First-principles data

Task: estimate the DFT-r2SCAN result for La2YScS4 (P2/m).
Answer: reflectance (450 nm) 20 %, reflectance (550 nm) 44 %, reflectance (633 nm) 69 % and reflectance (650 nm) 73 %

Task: estimate the DFT-r2SCAN result for monoclinic ScAgGa (C2/m, No. 12).
Answer: reflectance (450 nm) 40 %, reflectance (550 nm) 46 %, reflectance (633 nm) 51 % and reflectance (650 nm) 52 %

Task: estimate the DFT-r2SCAN result for monoclinic Y3Rh4Ga2 (C2/m, No. 12).
Answer: reflectance (450 nm) 51 %, reflectance (550 nm) 53 %, reflectance (633 nm) 55 % and reflectance (650 nm) 56 %

Task: estimate the DFT-r2SCAN result for tetragonal Mg2Pd3Ag (P4/mmm, No. 123).
Answer: reflectance (450 nm) 55 %, reflectance (550 nm) 59 %, reflectance (633 nm) 66 % and reflectance (650 nm) 67 %

Q: What does DFT-r2SCAN give for tetragonal Ru2HfGa (P4/mmm, No. 123)?
A: The reflectance (450 nm) is 44 %, the reflectance (550 nm) is 43 %, the reflectance (633 nm) is 39 % and the reflectance (650 nm) is 38 %.

Q: What does DFT-r2SCAN give for orthorhombic Ca2Au9Zn3 (C222, No. 21)?
A: The reflectance (450 nm) is 64 %, the reflectance (550 nm) is 69 %, the reflectance (633 nm) is 71 % and the reflectance (650 nm) is 71 %.

Task: estimate the DFT-r2SCAN result for orthorhombic TaCuGa (Amm2, No. 38).
Answer: reflectance (450 nm) 48 %, reflectance (550 nm) 51 %, reflectance (633 nm) 58 % and reflectance (650 nm) 58 %

Q: What does DFT-r2SCAN give for Nb12MoIn3 (Pmmm)?
A: The reflectance (450 nm) is 57 %, the reflectance (550 nm) is 61 %, the reflectance (633 nm) is 63 % and the reflectance (650 nm) is 64 %.

Task: estimate the DFT-r2SCAN result for orthorhombic BaAg2In5 (Immm, No. 71).
Answer: reflectance (450 nm) 67 %, reflectance (550 nm) 71 %, reflectance (633 nm) 73 % and reflectance (650 nm) 73 %

Q: What does DFT-r2SCAN give for tetragonal Ag4Au5Sn (P4/mmm, No. 123)?
A: The reflectance (450 nm) is 64 %, the reflectance (550 nm) is 74 %, the reflectance (633 nm) is 79 % and the reflectance (650 nm) is 80 %.

Task: estimate the DFT-r2SCAN result for Pd13Te3 (Fd-3m).
Answer: reflectance (450 nm) 46 %, reflectance (550 nm) 53 %, reflectance (633 nm) 59 % and reflectance (650 nm) 59 %

Task: estimate the r2SCAN+rVV10 result for orthorhombic SrTi3Bi4 (Fmmm, No. 69).
Answer: reflectance (450 nm) 44 %, reflectance (550 nm) 47 %, reflectance (633 nm) 55 % and reflectance (650 nm) 56 %